First-principles data

Q: What does r²SCAN+rVV10 give for TlMnGaSe₃ (space group #11)?
A: The heat of formation is -0.67 eV atom⁻¹.

Task: estimate the r2SCAN result for CeZr₇O₁₆ (space group #1).
Answer: heat of formation -3.71 eV atom⁻¹

Task: estimate the r²SCAN+rVV10 result for C₁₀H₁₀FNO₃S (space group #2).
Answer: heat of formation -0.32 eV atom⁻¹

Task: estimate the r2SCAN result for HfTi5In6 (space group Immm).
Answer: heat of formation -0.26 eV atom⁻¹

Task: estimate the r2SCAN result for Y₃Co₇Si₂ (space group #166).
Answer: heat of formation -0.31 eV atom⁻¹

Q: What does r2SCAN give for ordered Ti₃In₀.₇₅Al₀.₂₅ (space group #123)?
A: The heat of formation is -0.20 eV atom⁻¹.

Q: What does r2SCAN give for Y8GaAs3Se4 (space group R-3m)?
A: The heat of formation is -1.84 eV atom⁻¹.

Q: What does r²SCAN+rVV10 give for CuMgCl3 (space group P21/m)?
A: The heat of formation is -1.55 eV atom⁻¹.

Task: estimate the r2SCAN result for CaZn₂TeO₆ (space group #146).
Answer: heat of formation -1.83 eV atom⁻¹

Task: estimate the r2SCAN result for cubic Laves phase CaPd₂.
Answer: heat of formation -0.72 eV atom⁻¹

Q: What does r2SCAN give for BiMn2GaS6 (space group P21/m)?
A: The heat of formation is -0.73 eV atom⁻¹.

Q: What does r2SCAN give for Zr₃ZnIn₂ (space group #123)?
A: The heat of formation is -0.38 eV atom⁻¹.

Q: What does r2SCAN give for LaPd₂Ga (space group #62)?
A: The heat of formation is -0.90 eV atom⁻¹.

Q: What does r2SCAN give for Np₂PON (space group #156)?
A: The heat of formation is -2.17 eV atom⁻¹.

Q: What does r2SCAN give for La₃Ag₃Zn (space group #12)?
A: The heat of formation is -0.28 eV atom⁻¹.

Task: estimate the r2SCAN result for Nd₃Ga₅O₁₂ (space group #230).
Answer: heat of formation -2.74 eV atom⁻¹

Task: estimate the r2SCAN result for LiYbBO₃ (space group #14).
Answer: heat of formation -2.80 eV atom⁻¹

Task: estimate the r²SCAN+rVV10 result for KLiThS₃ (space group #63).
Answer: heat of formation -1.94 eV atom⁻¹

Q: What does r²SCAN+rVV10 give for P₄O₇S (space group #2)?
A: The heat of formation is -1.72 eV atom⁻¹.

Q: What does r2SCAN give for Sr2Ge3 (space group Cmcm)?
A: The heat of formation is -0.57 eV atom⁻¹.

Task: estimate the r2SCAN result for Zr₂Pd₂CuAgIn₂ (space group #115).
Answer: heat of formation -0.50 eV atom⁻¹

Q: What does r2SCAN give for Ra₄LuIr₃O₁₂ (space group #166)?
A: The heat of formation is -2.19 eV atom⁻¹.

Q: What does r²SCAN+rVV10 give for Cs₄Tc₆Se₁₃ (space group #15)?
A: The heat of formation is -0.88 eV atom⁻¹.

Task: estimate the r2SCAN result for NaSb₃O₄Cl₂ (space group #38).
Answer: heat of formation -1.49 eV atom⁻¹